the aqueous cleavage of the Si-Si bond of SiH3-SiH3 (a cluster model of silicon) by HF2⁻, 2 further explicit waters, etchant at 1 mol/L, associative path by ωB97M-V/SMD//B3LYP-D4 (remark: this method missed its lab check; no saddle was found, so a constrained structure stands in for it) -> E_elec of the Si–Si cleavage transition state TS2 relative to the sum of the isolated reactant energies 57.2 kJ mol⁻¹
non-crystalline Ga₂O₃, O atom (neighbours Ga at 1.80 Å (which has 4 O), Ga at 1.83 Å (4 O), Ga at 1.92 Å (5 O)), quenched sample no. 5, free of defects, convolved with a 1 eV broadening function, energies calibrated on the observed peak of ZnO by LAK with a full core hole on r2SCAN geometries (remark: such values missed their lab check; a learned potential made the glass) -> oxygen K-edge XAS onset (0.25 Mb cross-section threshold) 532.92 eV, absorption-weighted mean photon energy ⟨E⟩ at the O K edge from 528 to 548 eV 539.15 eV, position of the 1st of 4 absorption peaks at the O K edge 535.1 eV, photon energy of O K-edge absorption peak 2 of 4 536.8 eV, hν at O K-edge XAS peak 3 of 4 539.8 eV, O K-edge NEXAFS peak position (4th of 4) 543.5 eV
amorphous SiO2 with 2.1 OSiMe3 and 2.1 OH per nm², Cl atom (in BCl2; bonded to B; one of 2 alike) of reacted BCl3 (split into CH3BCl2 (with CH3 from the slab, with no bond to the surface) and Cl (on Si)), coverage 0.69 per nm² by r2SCAN on r2SCAN+rVV10 geometries (remark: one small patch, and a learned potential made the glass; the surface is metastable, as it has a lower form; other products may be lower) -> Bader atomic charge q(Cl) in the electronic ground state -0.71 e, q_Bader(Cl) with the core hole (hole charge included) 0.04 e, gain in QTAIM electron population of the adsorbate due to the core hole (exaggerates the charge transfer) 0.19
non-crystalline Ga-Zn oxide of metal composition Ga:Zn = 2:1, Zn atom (bonded to 3 O and 1 H; to 4 O without the defect; 1.71 Å from the defect) at an O vacancy holding one H (charge +1; as H on metal; the missing O was bonded to 2 Ga and 1 Zn; nearest metals Ga at 1.7 Å, Zn at 1.8 Å, Ga at 3.0 Å, Zn at 3.3 Å and Ga at 3.5 Å) by LAK on r2SCAN geometries (remark: such values missed their lab check; a learned potential made the glass) -> ⁶⁷Zn quadrupole coupling C_Q (eQV_zz/h) 14.0 MHz
bare Mo(110), C atom (bonded to 2 H, N and C; one of 2 alike) of intact adsorbed SiH3(NEt2), coverage 0.89 per nm² by r2SCAN ΔSCF on r2SCAN+rVV10 geometries (remark: not checked against measurements; at best metastable, as a reacted form is lower) -> core-level C 1s binding-energy shift (relative to C bonded to 2 H, N and C in gaseous SiH3(NEt2), after adding the adsorbate-free surface's work function) -1.22 eV, initial-state part of the C 1s shift (relative to C bonded to 2 H, N and C in gaseous SiH3(NEt2), after adding the adsorbate-free surface's work function) 1.11 eV, final-state (screening) part of the C 1s shift (relative to C bonded to 2 H, N and C in gaseous SiH3(NEt2), after adding the adsorbate-free surface's work function) -2.33 eV
polar o-Hf₀.₅Zr₀.₅O₂ co-doped on the cation sublattice with Sr (6.25%) and W (6.25%), zero stress, single Hf₁₄Zr₁₄Sr₂W₂O₆₄ SQS cell, homogeneous polarization switching with polar and spacer layers interchanged by DFT (r2SCAN) (remark: the same calculation in r2SCAN+rVV10 missed its lab check; real films switch at far lower fields) -> homogeneous-switching coercive field from the path's steepest slope, forward 5.0 MV/cm, intrinsic coercive field from the maximum slope of the switching path, backward 8.3 MV/cm
HBr adsorbed on AlN(10-10) with one OH on each top Al and one H on each top N, undissociated, 1.08 molecules/nm² by HSE06-D3//r2SCAN+rVV10 (remark: not checked against measurements; the surface is metastable, as it has a lower form; at best metastable, as a reacted form is lower in r2SCAN+rVV10) -> adsorption energy, defined as E(adsorbate/surface) − E(surface) − E(free adsorbate) -0.30 eV
zircon (O₄SiZr), hydrogen interstitial defect, in the energetically most favorable arrangement on its migration route by DFT (r2SCAN) (remark: not checked against measurements) -> min eig(Pij), elastic dipole tensor, q = -1, EF − E_VBM = 0 (positive for expansion) -2.6 eV, median eigenvalue of Pij for q = -1 and EF = Ev (positive = lattice expansion) 4.2 eV, highest elastic dipole principal value for the defect with charge -1, Fermi level at the top of the valence band (expansion positive) 13.5 eV